Computed values

- bare Ge(100), with buckled dimers (p(2×2)), SiH3Cl adsorbed, 1.28 nm² cell: r2SCAN+rVV10 d(Cl_ads–Ge_surf), shortest 2.86 Å